DFT results

In₃NbTe₄ (space group I4̄3m) | r²SCAN+rVV10 | D_calc: 5.78 g/cm3 | energy above the lowest-energy combination of other phases: 216 meV/atom | atomisation energy per atom: 3.33 eV per atom